PBEsol predicts that AlIn2GaAs2Bi2 [Pmm2] (remark: without LO-TO splitting) has a highest-frequency Γ mode without LO–TO splitting of 302 1/cm.